Computed values

1. cubic Pt [Fm3̄m, No. 225], open ledge with line direction [112̄] on the (111)-oriented surface, unreconstructed, one layer high, from the vicinal (243) surface with terraces 8.3 Å wide: r2SCAN+rVV10 on rescaled PBEsol geometries (remark: this method missed its lab check) ledge formation energy per edge repeat unit 757 meV, step energy per unit length 157.0 meV/Å